Calculated properties

crystal	symmetry	system	method	remark	magnetic moment [μB per atom]	experimental value
VO2	-	(100) film, approximately 11 Å thick	PW91	-	0.33	-
SrPbRu2O6	No. 121	-	RPBE	-	0.30	-
CrOCl	No. 59	sheet, layer count 2	LDA (VWN)	-	1.00	-
(110) ZrCrRu2 surface	No. 123	6.7 Å thick layer	DFT-PBE	-	0.52	-
(111) fcc Co surface	-	6.1 Å thick layer	DFT-PBE	-	1.73	-
(11-20) CoAg surface	No. 187	7.9 Å thick layer	DFT (LDA)	-	0.77	-
CoNiB	Fmmm	(110) surface, 5.3 Å film	DFT-PBEsol	-	0.31	-
MnAu2	No. 139	-	DFT-PBEsol	-	1.33	saturation moment per atom = 1.16 μB (in a saturating field, field-induced ferromagnetic state, above 20 kOe)
VFePd3Ni3	No. 115	-	DFT-PBEsol	-	0.66	-
ScTiFe2O6	R3	-	DFT (r2SCAN)	not the ground state	0.90	-
ThCo2As2	-	(100) film, roughly 8 angstroms thick, using the ordered phase's crystallographic axes, outermost cobalt atoms replaced by ruthenium	DFT (r2SCAN)	-	0.07	-
Ti2GaSi	-	(010) film, roughly 10 angstroms thick, using the ordered phase's crystallographic axes, outermost gallium atoms replaced by cadmium	DFT-PBE	-	0.21	-
LiFeAs	P4/nmm	(100) surface, 7.6 Å film	DFT-PBE	-	0.59	-
Mn2ZnS3	No. 71	-	DFT (LDA)	not the ground state	1.48	-
(001) KMnS2 surface	No. 15	7.3 Å thick layer	DFT-PBE	-	0.67	-
(11-20) TaCo2Cu surface	No. 156	5.3 Å thick layer	DFT (r2SCAN)	-	0.76	-